Calculated properties

compound & system & functional & result \\
\hline
monoclinic gallium(III) oxide & B substitutional on Ga (BGa), tetrahedral Ga site, neutral, B relaxed off the site & DFT-PBEsol & minimum boron–oxygen separation within the combined coordination environment of B and its starting site 1.40 Å; k_stretch(B–O) for the O closest to B among those adjacent to it or to its initial site 20.1 eV/Å²; d(B–O) for the 2nd–3rd closest O neighboring B or its starting site 1.43 Å; B–O bond-stretching force constant k (2nd–3rd closest O among the neighbours of B and of its original site) 15.8 eV/Å²; boron–oxygen separation for the 4th closest O in the combined coordination environment of B and its unrelaxed site 2.47 Å; B–O stretching force constant for the 4th nearest O among the neighbors of B and of its initial site -3.2 eV/Å² \\
bixbyite indium(III) oxide & B substitutional on In (BIn), C2-symmetric In site, neutral, B relaxed off the site, like an interstitial beside a vacancy & DFT (r2SCAN) & boron–oxygen separation for the 5th closest O in the combined coordination environment of B and its unrelaxed site 3.11 Å; B–O stretching force constant for the 5th nearest O among the neighbors of B and of its initial site -0.7 eV/Å²; boron–oxygen separation for the 6th closest O in the combined coordination environment of B and its unrelaxed site 3.35 Å; B–O stretching force constant for the 6th nearest O among the neighbors of B and of its initial site -0.7 eV/Å² \\